Calculated properties

Crystal  Symmetry  Theory  Computed band gap E$_{g}$ [eV]  observed
SiC  I212121  r²SCAN  0.00  SiC (4H, P63mc): band gap 3.27 eV (indirect)